First-principles data

Si3N4/GaN (polar faces), interstitial H (charge -1; 4.7 Å into the GaN from the interface at the N face (000-1) of GaN; nearest its centre are H at 0.0 Å, Ga at 1.8 Å and Ga at 1.8 Å) in a stack by PBEsol on HSE06 geometries (remark: atoms' shifts narrowly missed their lab check; one small model of the interface) => defect-induced Ga 2p core-level binding energy shift (initial-state approximation, mean of 2 atoms at 2.7 Å from the defect centre) -0.33 eV, defect-induced Ga 2p BE shift in the initial-state approximation (one atom, 3.7 Å from the defect center) -0.40 eV, defect-induced Ga 2p core-level binding energy shift (initial-state approximation, single atom at 3.8 Å from the defect centre, lower-valued of 2 groups there) -0.45 eV, average initial-state Ga 2p BE shift due to the defect for the 2 atoms in the higher-valued of 2 groups 3.8 Å from its center -0.38 eV
amorphous Al2O3 on the (-201) surface of β-Ga2O3, O vacancy with added 2 H (charge +4; 2.5 Å into the β-Ga2O3 from the interface; nearest its centre are O at 1.6 Å, Ga at 1.8 Å and O at 1.9 Å) in a stack by PBEsol on HSE06 geometries (remark: atoms' shifts narrowly missed their lab check; one small model of the interface; the glass has partly ordered; includes a wider rearrangement of the stack; atoms move off their sites; the passivant doesn't stay bonded at the defect) => defect-induced Ga 2p BE shift in the initial-state approximation (one atom, 4.8 Å from the defect center) 0.97 eV, defect-induced Ga 2p BE shift in the initial-state approximation (one atom, 4.9 Å from the defect center) 0.97 eV